Calculated properties

[HSEsol] RbBeF3 (P212121, #19), (001)-oriented surface, 18.8 Å thick film: calculated minimum vertical band gap = 8.425 eV
[HISS+SOC] RbK2Bi (P-6m2, #187), (11-20)-oriented surface, 9.3 Å thick film (remark: doubtful: the gap is so narrow that the bands may be crossed or inverted): calculated minimum vertical band gap = 0.116 eV
[HSE12s] TiIrO4, (110)-oriented slab, thickness ≈ 9 Å, indexed as {100} in the underlying tetragonal cell (remark: doubtful): calculated minimum vertical band gap = 0.350 eV
[HSE] BaIn2Te4 (I422, #97), (100)-oriented surface, 8.5 Å thick film: calculated minimum vertical band gap = 2.308 eV